First-principles data

Crystal; Symmetry; Theory; Mixing energy relative to CdHg4Se2Te3 and CdHg4S2Te3 in the R3m structure [meV per atom]
Cd2Hg8Se3STe6; Pm; r2SCAN; 0.321